Calculated properties

Calculations on substitutional Sb on the Ni site in amorphous Zr61Ni39 (unweighted average over sites) with RPBE on r2SCAN geometries (remark: the same calculation in r2SCAN missed its lab check; a learned potential made the glass; some hops differ from the host atom's; some hops end in hardly any well; only 2 sites gave a value; sites were chosen for an easy hop of the host's atom) yield an Ea(vacancy hop) − Ea(Ni self-hop), from barrier difference minus vacancy binding of -0.19 eV.